Formula & Symmetry & Case & Theory & Remark & Electronic density of states near the Fermi level (within about 0.2 eV) [states/eV per atom] \\
\hline
RuIr intermetallic & P$\bar{6}$m2 & (11$\bar{2}$0) facet, 5.4 Å film & GGA-PBEsol & - & 1.578 \\
GaAlSb2 & Cm & (010) surface, 11.0 Å film & GGA-PBE & - & 0.282 \\
FeRu intermetallic & P4/mmm & (110) facet, 7.3 Å film & RPBE & doubtful & 1.581 \\
MoTiGe$_{2}$Si$_{2}$ & F222 & - & GGA-PBE & - & 0.478 \\